## reaction Ru(acac)2(CO)* → Ru(acac)(CO)* + acac* on Ru(10-15), acac: acetylacetonate
r²SCAN+rVV10//rev-vdW-DF2 results
remark: the same calculation in rev-vdW-DF2 missed its lab check; the barrier may be too low, as DFT didn't follow the whole path
activation barrier from the adsorbed reactant: 0.40 eV

## Pt(CH2CHCH2)2(ads) → Pt(CH2CHCH2)(CH2CHCH)(ads) + H(ads) on Si-terminated PtSi(011), axes b < a < c, at an I precoverage of 5.7 nm⁻², supercell area of 1.58 nm²
r²SCAN+rVV10//rev-vdW-DF2 results
remark: the same calculation in rev-vdW-DF2 missed its lab check on clean surfaces' barriers; the surface itself rearranges; the layer rearranges into a higher form than its reference, and a lower one may exist; an adsorbed state may be short-lived; only an estimate, as no saddle converged
activation barrier from the adsorbed reactant: 1.05 eV

## Mo(C6H6)2* fragmentation step giving Mo(C6H6)* + C6H6* on an Mo(321) slab
RPBE//rev-vdW-DF2 results
remark: an adsorbate's ring lies on the surface, and has nearly left its metal; close to its periodic image, so may depend on the cell's size; the barrier may be too low, as DFT didn't follow the whole path; DFT didn't follow the whole path; an earlier saddle may be higher
activation barrier from the adsorbed reactant: 0.27 eV

## reaction Al(N(CH3)2)2(dmap)* → Al(N(CH3)2)(dmap)* + N(CH3)2* on Al-terminated Ni2Al3(10-11), dmap: 1-dimethylamino-2-propoxide
RPBE//rev-vdW-DF2 results
remark: the barrier may be far too high, as the path may not begin at the reactant's lowest pose
activation barrier from the adsorbed reactant: 1.21 eV
energy of the transition state relative to the gas-phase reactant: 0.13 eV

## the reaction Ru(dmbd)(CO)3* → Ru(CO)3* + dmbd* on Al-terminated RuAl(100) precovered with 6.2 CH3 per nm², 1.61 nm² cell, dmbd: 2,3-dimethylbutadiene
rev-vdW-DF2 results
remark: this method missed its lab check on clean surfaces' barriers; a lower path may have been missed; DFT didn't follow the whole path
activation barrier from the adsorbed reactant: 1.37 eV
energy of the transition state relative to the gas-phase reactant: 0.73 eV

## CH3CH(CH3)NH2* dissociating to CH3CH(CH3)NH* + H* on Al/Cu-terminated θ-CuAl2(101)
RPBE//rev-vdW-DF2 results
activation barrier from the adsorbed reactant: 1.17 eV
energy of the transition state relative to the gas-phase reactant: 0.66 eV

## reaction Ti(CH3CH(CH3)O)4* → Ti(CH3CH(CH3)O)3(CH3C(CH3)O)* + H* on Si-terminated C54-TiSi2(111) precovered with 3.3 N(CH3)2 per nm², supercell area of 1.82 nm²
optB88-vdW//rev-vdW-DF2 results
remark: the same calculation in rev-vdW-DF2 missed its lab check on clean surfaces' barriers
activation barrier from the adsorbed reactant: 1.74 eV
energy of the transition state relative to the gas-phase reactant: 0.55 eV

## MoP(PF3)4(ad) → Mo(PF3)4(ad) + P(ad) on β-Mo2N(001) (Mo/N-terminated)
RPBE//rev-vdW-DF2 results
remark: a pose with a barely broken bond is lower; only an estimate, as no saddle converged
activation barrier from the adsorbed reactant: 0.21 eV

## Me-amd(ads) → CH3NC(CH3)NCH2(ads) + H(ads) on CoSi2(110) with Co/Si termination, Me-amd: N,N'-dimethylacetamidinate
optB88-vdW//rev-vdW-DF2 results
remark: the same calculation in rev-vdW-DF2 missed its lab check
activation barrier from the adsorbed reactant: 1.04 eV

## AlI3* dissociation to AlI2* and I* on the Al/Co-terminated CoAl(110) surface at a preadsorbed CH2CHCH2 coverage of 3.3 nm⁻², supercell area of 0.91 nm²
optB88-vdW//rev-vdW-DF2 results
remark: the same calculation in rev-vdW-DF2 missed its lab check on clean surfaces' barriers; the barrier may be too high, as the path starts above the reactants' lowest state; the saddle has no imaginary mode on a rigid slab
activation barrier from the adsorbed reactant: 1.38 eV
energy of the transition state relative to the gas-phase reactant: -0.54 eV
energy of the transition state less that on the clean surface, both relative to the gas: 2.73 eV

## SiH3Cl* dissociation into SiH2Cl* and H* on Si-terminated Mo3Si(110) with 17.0 preadsorbed O atoms per nm², supercell area of 1.35 nm²
RPBE//rev-vdW-DF2 results
remark: the surface itself rearranges; the layer rearranges into a lower form than its reference; it may split as it lands; the layer has a lower arrangement that the search missed; counts from the reactant's rearranged layer; the top may be too high, as its layer is in a higher form than the reactant's; the search may have missed a lower arrangement of the layer; may include a further rebuilding of the surface; only an estimate, as no saddle converged; the reactant is unbound in this method, so this means little
activation barrier from the adsorbed reactant: 4.76 eV

## reaction TiCpCl3* → TiCl3* + (Cp)* on Al-terminated Al3Ti(110) precovered with 17.1 H per nm², supercell area of 1.4 nm²
optB88-vdW//rev-vdW-DF2 results
remark: the same calculation in rev-vdW-DF2 missed its lab check on clean surfaces' barriers; the layer rearranges into a higher form than its reference, and a lower one may exist; the search may have missed a lower arrangement of the layer; the path may rise further; only an estimate, as no saddle converged
activation barrier from the adsorbed reactant: 1.29 eV

## Al(C2H5)2(Cp)* → Al(C2H5)(Cp)* + C2H5* on the Al/Ni-terminated NiAl(110) surface
optB88-vdW//rev-vdW-DF2 results
remark: the same calculation in rev-vdW-DF2 missed its lab check; an adsorbate's ring lies on the surface, and has nearly left its metal
activation barrier from the adsorbed reactant: 0.12 eV

## Ta(CH3)2(NH)* → Ta(CH3)2* + NH* on the N-terminated ε-TaN(10-11) surface
r²SCAN+rVV10//rev-vdW-DF2 results
remark: the same calculation in rev-vdW-DF2 missed its lab check; the saddle has no imaginary mode on a rigid slab
activation barrier from the adsorbed reactant: 1.08 eV

## reaction HN(CH3)2* → N(CH3)2* + H* on Al-terminated γ-TiAl(110) precovered with 8.8 C per nm², supercell area of 1.37 nm²
RPBE//rev-vdW-DF2 results
remark: the surface itself rearranges; the layer rearranges into a lower form than its reference; the layer has a lower arrangement that the search missed; counts from the reactant's rearranged layer; may include a further rebuilding of the surface; the layer is metastable
activation barrier from the adsorbed reactant: 0.50 eV

## adsorbed HCl splitting into Cl* and H* on the Al/Rh-terminated RhAl (110) facet precovered with 7.9 P per nm², supercell area of 1.01 nm²
r²SCAN+rVV10//rev-vdW-DF2 results
remark: the same calculation in rev-vdW-DF2 missed its lab check on clean surfaces' barriers; the layer has a lower arrangement that the search missed; the surface itself rearranges; the search may have missed a lower arrangement of the layer
activation barrier from the adsorbed reactant: 0.03 eV
energy of the transition state relative to the gas-phase reactant: -0.38 eV

## reaction Ir(C2H4)2(acac)* → Ir(C2H4)(acac)* + C2H4* on Ir(211) precovered with 2.2 B per nm², 1.82 nm² cell, acac: acetylacetonate
r²SCAN+rVV10//rev-vdW-DF2 results
remark: the same calculation in rev-vdW-DF2 missed its lab check on clean surfaces' barriers; it may split as it lands; DFT didn't follow the whole path
activation barrier from the adsorbed reactant: 0.31 eV

## Ta(CH3)3Cl2* → Ta(CH2)(CH3)2Cl2* + H* over Al-terminated Al3Ta(110) in the presence of 5.0 C2H5 per nm², supercell area of 1.4 nm²
rev-vdW-DF2 results
remark: this method missed its lab check on clean surfaces' barriers; the layer rearranges into a higher form than its reference, and a lower one may exist; a lower path may have been missed
activation barrier from the adsorbed reactant: 2.04 eV
energy of the transition state relative to the gas-phase reactant: 1.62 eV

## the reaction RhO(hfac)* → Rh(hfac)* + O* on Rh(211), hfac: hexafluoroacetylacetonate
optB88-vdW//rev-vdW-DF2 results
remark: the same calculation in rev-vdW-DF2 missed its lab check
activation barrier from the adsorbed reactant: 0.41 eV

## the reaction Al(CH3CH(CH2)CH3)3* → Al(CH3CH(CH2)CH3)2* + CH3CH(CH2)CH3* on Al/Sc-terminated Al3Sc(111) precovered with 2.5 CH3CH(CH2)CH3 per nm², 2.03 nm² cell
rev-vdW-DF2 results
remark: this method missed its lab check on clean surfaces' barriers
activation barrier from the adsorbed reactant: 0.32 eV
energy of the transition state less that on the clean surface, both relative to the gas: 0.43 eV

## the reaction SiF3* → SiF2* + F* on Si/Ti-terminated Ti5Si3(0001)
rev-vdW-DF2 results
remark: this method missed its lab check; the program warned about an electronic state
activation barrier from the adsorbed reactant: 1.00 eV

## WCl5(a) → WCl4(a) + Cl(a) on Si-terminated t-WSi2(112) predosed to a coverage of 18.5 W atoms/nm², supercell area of 1.24 nm²
RPBE//rev-vdW-DF2 results
remark: an adsorbed state may be short-lived; it may split as it lands; the layer is metastable; the saddle is mainly another motion than the bond's breaking; further bonds break past the saddle
activation barrier from the adsorbed reactant: 0.10 eV

## the reaction MoOI2* → MoOI* + I* on Mo/Si-terminated tetragonal MoSi2(110)
RPBE//rev-vdW-DF2 results
remark: the saddle has no imaginary mode on a rigid slab
activation barrier from the adsorbed reactant: 0.38 eV

## loss of SiH3 from adsorbed SiH3N(CH3)2, giving N(CH3)2* and SiH3*, on Si-terminated TaSi2(10-12) already carrying 7.9 CH3 per nm², supercell area of 1.53 nm²
rev-vdW-DF2 results
remark: this method missed its lab check on clean surfaces' barriers; the surface itself rearranges; an adsorbed state may be short-lived; it may split as it lands; the layer has a lower arrangement that the search missed; the saddle has no imaginary mode on a rigid slab; the layer rearranges into a higher form than its reference, and a lower one may exist
activation barrier from the adsorbed reactant: 1.43 eV